{"compound": "cubic carbon (C)", "space_group": "Fd-3m, no. 227", "system": "Ge-vacancy complex, charge +1, spin 1/2, about C2h symmetry, nucleus: C with 3 C at 1.51 to 1.53 Å and 1 Ge at 2.02 Å, with the most spin, mean of 2 alike", "method": "DD-PBE0 on HSE06 geometries", "carbon-13 contact hyperfine coupling [MHz]": 78.7, "¹³C anisotropic hyperfine parameter b (A∥ = a + 2b) [MHz]": 25.7, "net unpaired spin inside the atomic Voronoi polyhedron [electrons]": 0.219}
{"compound": "an O vacancy holding one H in amorphous Ga-Sn-Zn oxide (Ga:Sn:Zn = 1:2:4)", "system": "mean over sites", "method": "HSE06 (relaxed in HSE06)", "remark": "a learned potential made the glass; not checked against measurements; leaves out levels buried in the valence band, so may be too shallow; some of its traps are shallow in r2SCAN, and may ionise in a larger cell", "E_d − E_C (filled KS defect level), q = -1 [eV]": -1.22}
{"compound": "α-quartz silica", "system": "complex formed by a Si monovacancy and Si-site Zr, net spin 0 μB at charge -2 and 1 μB at charge -3, in a metastable form at charge -2", "method": "DFT-HSE06", "remark": "it has rearranged away from the named sites; the same atoms are lower as another defect; a lower electronic state was found; one charge is never the lowest (negative U); an unsure charge correction; one vibration describes it poorly; such barriers missed their lab check, and real ones can be far lower", "classical electron-capture energy barrier from the crossing of the configuration-coordinate curves, initial charge -2 [eV]": 0.13, "Marcus barrier height for electron trapping at the defect with charge -2 [eV]": 0.02}
{"compound": "the aqueous cleavage of the Si-Si bond of Si(OH)3-SiH2CH3 (a cluster model of carbon-doped silicon) by HF", "system": "3 further explicit waters, etchant at 1 mol/L, associative path", "method": "PBE0-D3(BJ)/SMD//B3LYP-D4", "remark": "this method missed its lab check", "maximum Gibbs energy rise from the reactants or any minimum to a later transition state at 25 °C [kJ mol⁻¹]": 103.0, "lg(k/s⁻¹) per bond from Eyring theory at 25 °C and c(etchant) = 1 mol/L": -5.3}
{"compound": "amorphous Al2O3 on amorphous SiO2", "system": "Si atom (bonded to 1 H at 1.48 Å and 4 O at 1.70 to 1.78 Å; bonded to the added H; 4.1 Å into the amorphous SiO2 from the interface) at interstitial H (charge -1; 4.5 Å into the amorphous SiO2 from the interface) in a stack", "method": "DFT-HSE06", "remark": "one small model of the interface", "IAO atomic charge of silicon in the electronic ground state [e]": 1.52}
{"compound": "zinc-blende ZnTe", "system": "complex formed by an interstitial H atom and Te-site P, charge 0, C3v symmetry, local vibrational mode: the 6th highest of 7 found about its light atoms, mostly of atoms other than the defect's H and P, 2-fold degenerate, in a phonon gap", "method": "DFT-r2SCAN", "remark": "the defect has a further local mode, which wasn't calculated", "largest single-atom fractional contribution to the mode kinetic energy among the 3 Zn neighbors 2.35 Å away from the P of the defect": 0.18, "mode KE fraction on one Zn at 2.35 Å from defect P (2nd highest of 3 values)": 0.18, "3rd largest fractional contribution to the mode kinetic energy among the 3 Zn neighbors 2.35 Å away from the P of the defect": 0.17, "largest single-atom fractional contribution to the kinetic energy of the mode among 4 nearby tellurium atoms": 0.04, "fractional contribution of a nearby tellurium atom to the kinetic energy of the mode (2nd highest of 4 such contributions)": 0.04, "mode kinetic energy fraction on the 3rd-largest contributor of 4 nearby Te atoms": 0.04}
{"compound": "monoclinic arsenic triselenide (As2Se3)", "space_group": "C2/m, no. 12", "system": "As-site Sr, on the 4i site with 3 Se neighbours at a mean 2.47 Å", "method": "r2SCAN+rVV10", "strontium Bader net charge at a total defect charge of -1 [e]": 1.46}
{"compound": "Fe at the coincidence interface between Cu(111) and bcc Ta(110)", "system": "one solute atom per 0.78 nm², matched at 14:10 surface cells, rotated by 10.2°, Ta strained by 3.1% and -2.7%", "method": "DFT-r2SCAN", "remark": "not checked against measurements; an idealized interface, with no sites tried inside the Ta; the conductor would break within itself first", "surface segregation energy E_seg^surf relative to substitution in bulk Cu, solute on the Cu fracture surface (negative if bound) [eV]": -0.04}
{"compound": "amorphous indium zinc oxide with an atomic In:Zn ratio of 2:1", "system": "In atom (bonded to 5 O; 2.88 Å from the defect) at an O vacancy holding two H (charge +2; as one H on metal and a hydroxyl; the missing O was bonded to 4 In; nearest metals In at 1.9 Å, In at 2.0 Å, In at 2.4 Å, In at 2.6 Å and In at 3.3 Å)", "method": "DFT-r2SCAN", "remark": "such values missed their lab check, which had only other elements; a learned potential made the glass; includes a lasting rearrangement of the glass; the sign means little, as η is near 1", "¹¹⁵In C_Q [MHz]": 101, "quadrupolar asymmetry parameter η_Q": 0.93}
{"compound": "diamond-cubic germanium", "space_group": "Fd-3m, no. 227", "system": "complex formed by an interstitial H atom and substitutional Si, at the measured lattice, charge 0, spin 1/2, about C3v symmetry, nucleus: Ge with 4 Ge at 2.43 to 2.45 Å, 3.71 Å from the atom with the most spin, mean of 3 alike", "method": "DD-PBE0 on HSE06 geometries", "remark": "this charge is never the stable one; probably depends on the cell's size", "net unpaired spin inside the atomic Voronoi polyhedron [electrons]": 0.011}
{"compound": "silicon-I", "system": "Te-vacancy complex, charge 0, spin 1, about C3v symmetry, nucleus: Si with 4 Si at 2.35 to 2.37 Å, 2.37 Å from the atom with the most spin, mean of 6 alike", "method": "DFT-HSE06", "remark": "the ground state is unsure; the isotropic part lacks core polarization", "isotropic hyperfine constant a(²⁹Si) [MHz]": -10.2, "b(²⁹Si) (A∥ = a + 2b) [MHz]": -2.33}
{"compound": "interstitial O near the monoclinic HfO2(001)/amorphous SiO2 interface", "system": "0.3 Å into the monoclinic HfO2 from interface 2, bonded to 2 O at charge +2, bonded to 2 Hf + 1 Si at charge -2", "method": "HISS", "remark": "one site in one model; the same calculation in HSE06 missed its lab check", "disproportionation energy U_eff for 2 D^q → D^(q+1) + D^(q−1), q = -1 [eV]": -0.47}